{"compound": "adlayer of NiCp on Si-terminated NiSi2(111)", "system": "1.15 nm² cell", "method": "rev-vdW-DF2", "remark": "lies above a mixture of thinner and denser layers in rev-vdW-DF2", "work function of the adsorbate-covered surface at 4.3 per nm² [eV]": 3.95, "mean Bader charge per adsorbate at 4.3 per nm² [e]": -0.33}
{"compound": "CHC-covered Pt(111)", "system": "1.29 nm² cell", "method": "rev-vdW-DF2", "remark": "the surface itself rearranges", "work function of the adsorbate-covered surface at 6.2 per nm² [eV]": 4.16, "mean Bader charge per adsorbate at 6.2 per nm² [e]": -0.30}
{"compound": "molybdenum (Mo)", "space_group": "Im-3m, #229", "system": "freestanding (110) thin film (t = 2.9 nm), 13 atomic layers, with 7.1 N atoms/nm² adsorbed in an ordered layer on the top face", "method": "r²SCAN", "remark": "this method missed its lab check on elements' work functions", "average work function of the top and bottom surfaces [eV]": 5.07}
{"compound": "IrAl", "space_group": "Pm-3m", "system": "free-standing 1.48 nm thick (110) film, 7 atomic layers", "method": "RPBE on rescaled r2SCAN geometries", "remark": "this method missed its lab check on elements' work functions", "work function [eV]": 4.91}